First-principles data

formula, space group, system, theory, energy relative to the P63mc (form 1) phase [meV/atom]
8H-carborundum, "P63mc, no. 186", "initial symmetry P63mc, configuration 2", Tersoff (force field), 0.00